DFT results

ordered Sn0.25Si0.5Ge0.25 (No. 8) | r²SCAN | energy of mixing from Si3Ge and Sn3Ge in the C2/m structure 64.85 meV/atom
CaMgTe2 (R-3m) | PET-OMAD-S (machine-learned potential) | bulk modulus 46 GPa
ordered Si0.25Ge0.75 (No. 160), under biaxial strain of -1.5% in the (0001) plane | HSE06 | calculated band gap 0.9 eV
MoPt (Pmma), +1% uniaxial strain along [001], other dimensions held | r²SCAN (remark: without LO-TO splitting) | highest zone-center phonon frequency 215 cm⁻¹